compound	symmetry	case	method	remark	result
Si-O bond-breaking step in wet etching of a silylated oxide or low-k film by aqueous HF2⁻ (cluster model SiF3-OSi(CH3)3)	-	3 additional explicit H₂O, etchant at 1 mol L⁻¹, associative reaction path	ωB97M-V/SMD//B3LYP-D4	this method missed its lab check	electronic energy of the reactant complex relative to the isolated reactants -29.6 kJ mol⁻¹; electronic energy of the first intermediate (adduct) relative to the separated reactants -78.0 kJ mol⁻¹; electronic energy of the second transition state relative to the separated reactants (Si-F forms and 4 H transfers) -58.7 kJ/mol; INT2 (adduct) electronic energy relative to infinitely separated reactants -112.8 kJ mol⁻¹; electronic energy of TS3 (Si-O bond cleavage) relative to the separated reactants -79.2 kJ mol⁻¹; E_el(product complex) − E_el(separated reactants) -111.6 kJ mol⁻¹
niobium	Im-3m	Cu impurity	RPBE on r2SCAN geometries	the same calculation in r2SCAN missed its lab check on differences between solutes	Q_vac (equilibrium, from the most stable site) 3.27 eV
gold	Fm-3m	substitutional Pd solute on the Au site at a coherent (111) twin boundary, relative to the bulk site	r2SCAN (VASP)	not checked against measurements	site energy ΔE in a hexagonal (ABA) stacking environment, 0.0 Å from the central plane of the planar defect 0.037 eV; E_seg (cubic stacking, 2.4 Å from the fault midplane) 0.020 eV; E_seg (cubic stacking, 4.8 Å from the fault midplane) 0.004 eV
HfO2/SiO2 gate stack on Si0.75Ge0.25(001) biaxially strained to Si	-	Si atom (bonded to 4 Si at 2.34 to 2.36 Å; 2.6 Å from the defect's centre; 7.2 Å into the Si0.75Ge0.25 from the Si0.75Ge0.25/SiO2 interface at the channel's lower face) at interstitial H (charge -1; 7.5 Å into the Si0.75Ge0.25 from the Si0.75Ge0.25/SiO2 interface at the channel's lower face) in a stack	PBEsol ΔSCF on HSE06 geometries	atoms' shifts narrowly missed their lab check; one small model of the interface; the alloy is an ordered stand-in; the frozen core made Si's shifts 12% too large in test molecules	Si 2p core-level shift relative to the same atom in the defect-free structure -0.40 eV; initial-state term of ΔE_B(Si 2p) relative to the same atom in the defect-free model -0.37 eV; contribution of final-state screening to the silicon 2p XPS shift compared with the same atom without the defect -0.03 eV